DFT results

- decomposition of surface-bound CH3O to surface-bound HCHO and hydrogen adatom on Mo(111): optB88-vdW//rev-vdW-DF2 (remark: the same calculation in rev-vdW-DF2 missed its lab check) intrinsic activation energy of the surface step, from the adsorbed reactant 0.74 eV
- amorphous HfO2 with 6.7 OH/nm², reaction O-[C4H12NSi]* + HfCl4 → O-HfCl3* + [C4H12NSi]Cl at a full inhibitor layer of bis(dimethylamino)dimethylsilane (bound by SiMe2(NMe2)2 + H* → SiC4H12N* + C2H7N; 1.7 per nm²), 1.19 nm² surface unit cell, gas-phase pressure of 10 Pa: transition-state theory on ωB97M-V//r2SCAN+rVV10 (remark: not checked against measurements; an unconfirmed saddle; one patch of a glass that a learned potential made; with estimated vibrations) log10 of the first-order rate constant for reaction of the adsorbed species, in s⁻¹, at 250 °C -18.9
- bare RuAl(110), F atom (bonded to W, and to Ru of the surface) of intact adsorbed WF6, coverage 1.00 per nm²: RPBE ΔSCF on r2SCAN+rVV10 geometries (remark: not checked against measurements; partly dissociated, with a bond stretched by over 18%; at best metastable, as a reacted form is lower) F 1s CLS vs. W-bonded F in gas-phase WF6 (WF of the adsorbate-free surface added) -4.02 eV
- B in place of one Ru atom 3.0 Å below the Ru(10-10) surface: RPBE on rescaled rev-vdW-DF2 geometries (remark: the same calculation in rev-vdW-DF2 missed its lab check on pure metals) substitutional incorporation energy (B source: gaseous BH3 minus 3/2 H2, Ru sink: crystalline Ru) 1.12 eV, energy of the impurity at this site relative to the same kind of site 4.6 Å deep (negative means more stable here) 0.03 eV
- Ru2Al3 (I4/mmm, tetragonal), chlorine interstitial migration, (001) in-plane, fastest direction overall, Cl2 gas at 1 bar, extrapolated from infinite dilution assuming no compound forms: PBEsol + harmonic transition-state theory on rescaled r2SCAN geometries and vibrations (remark: not checked against measurements; reaching this path from the most stable site may cost more) log10 permeability in atoms/(m·s) at 100 °C -57.2, log10 permeability in atoms/(m·s) at 400 °C -24.0, log10 permeability in atoms/(m·s) at 800 °C -8.6
- CsCl-type YCu, r2SCAN-optimized geometry: r2SCAN meta-GGA G/A (ballistic) across (001) 0.603 ×10¹⁵ S/m², G/A (ballistic) across (110) 0.667 ×10¹⁵ S/m², G/A (ballistic) across (111) 0.696 ×10¹⁵ S/m²
- AlCl3/monoclinic WO3(001) adsorption system, bare surface, molecularly adsorbed at 0.92 per nm²: HSE06-D3//r2SCAN+rVV10 (remark: not checked against measurements; counts from the monomer, though the vapour can be largely dimers) adsorption energy, defined as E(adsorbate/surface) − E(surface) − E(free adsorbate) -2.00 eV
- Al(N(CH3)2)Cl2/Al3Ta(110) (Al-terminated): optB88-vdW//rev-vdW-DF2 (remark: the same calculation in rev-vdW-DF2 missed its lab check on binding energies) Gibbs free energy change on adsorption (harmonic) at 200 °C and 10 Pa -1.31 eV, Gibbs free energy change on adsorption (harmonic) at 300 °C and 10 Pa -1.02 eV, Gibbs free energy change on adsorption (harmonic) at 400 °C and 10 Pa -0.73 eV
- a single Mo adatom at a B step (with a triangular microfacet) of Rh(111): transition-state theory on PBEsol (remark: the same calculation in r2SCAN+rVV10 missed its lab check on barriers; the adatom is metastable, as it's lower once it enters or rearranges the surface) hopping rate per path for step descent at 25 °C 13 s⁻¹, hopping rate per path for step descent at 100 °C 2700 s⁻¹, hopping rate per path for step descent at 250 °C 1.2e+06 s⁻¹, hopping rate per path for step descent at 400 °C 3.3e+07 s⁻¹
- isolated neutral Ti–Hf atom pair, lowest-energy state found, with respect to the isolated atoms: scalar-relativistic MP2 (remark: not checked against measurements; lacks spin-orbit coupling, which matters here; far from CCSD(T), as second order isn't enough) pair interaction energy at an interatomic distance of 1.3 Å 27.13 eV, pair interaction energy at an interatomic distance of 1.4 Å 14.82 eV, pair interaction energy at an interatomic distance of 1.5 Å 7.224 eV, pair interaction energy at an interatomic distance of 1.6 Å 2.575 eV
- InGaZnO4 (amorphous), Zn atom (with a share of the trapped electrons; neighbours O at 1.95, 2.00 and 2.14 Å; nearest metal Zn at 2.48 Å; 3.54 Å from the defect) at interstitial H (charge -1; as a hydroxyl; nearest metals Zn at 2.3 Å, In at 2.4 Å, Zn at 2.4 Å, Zn at 2.5 Å and Zn at 2.8 Å): r2SCAN meta-GGA (remark: not checked against measurements; a learned potential made the glass; it may ionize in a larger cell; metals trap two of the electrons, and in HSE06 such forms are almost never as stable as charge +1; includes a lasting rearrangement of the glass; without the cell's charged background, about 0.2 eV higher per unit of positive charge; with the core hole its sign may differ) initial-state contribution to the Zn 1s binding energy shift from the average over Zn atoms in the defect-free film 0.38 eV, initial-state Zn 1s core-level binding energy shift relative to the same atom in the defect-free structure 0.43 eV
- ZrO2 + 6.25 at.% Ge (cation basis), orthorhombic Pbca, antipolar, epitaxially strained to the (111) plane of the polar phase at -3% biaxial strain, in its own lowest-energy orientation, single Zr30Ge2O64 SQS: r2SCAN+rVV10 average volume per cation 32.40 Å3, mean in-plane stress (tensile positive) -10.0 GPa
- oxygen-vacancy–nitrogen complex near the interface of an amorphous Al2O3 film on amorphous InGa3Zn2O8, d_int = 4.9 Å (in a-InGa3Zn2O8, from interface #1): r2SCAN meta-GGA (remark: one site in one model; the glass itself may hold the carrier; a lower electronic state wasn't relaxed; includes a wider rearrangement of the stack; the same calculation in HSE06 missed its lab check) E(+3/+2) − E_V, with E_V of amorphous InGa3Zn2O8 0.48 eV
- the aqueous conversion of [Ge(C4H4O6)(OH)2(H2O)] (trigonal bipyramidal, singlet, ligand bound by 1 alcohol O and 1 carboxyl O, protonated at alcohol O and carboxyl O) to [Ge(C4H5O6)(OH)3] (tetrahedral, singlet, ligand bound by 1 alcohol O, protonated at alcohol O and carboxyl O ×2), balanced by liquid water; ligand, in any protonation state: L-tartrate: LC-ωPBE-D3(BJ)/SMD//B3LYP-D4 with no outer waters (remark: not checked against measurements) standard Gibbs energy change (ΔG°, 25 °C) 12.7 kJ mol⁻¹
- Lu,Ta-codoped polar orthorhombic ZrO2 (Pca2₁) with 3.12% Lu and 3.12% Ta on the cation sites, stress-free, single Zr30LuTaO64 special quasirandom structure, collective polarization reversal through the nonpolar tetragonal intermediate: HSE06 on r2SCAN+rVV10 geometries (remark: not checked against measurements) ferroelectric switching barrier 39.7 meV per formula unit
- decomposition of adsorbed cyclo[CH2CH2CHCHCH] to adsorbed cyclopentadiene and adsorbed H on Pt(111): RPBE//rev-vdW-DF2 (remark: not checked against measurements) reaction energy for separately adsorbed reactants and products 0.01 eV